Simulation summary

Crystal; Space group; Functional; Remark; Hole effective mass mh* harmonically averaged over directions [m0]
rubidium calcium tantalum oxide RbCa₂TaO₅; Immm, No. 71; mBEEF; doubtful; 2.421
Al₄As₄GaP; Imm2, No. 44; rMS-RPBEl; -; 0.256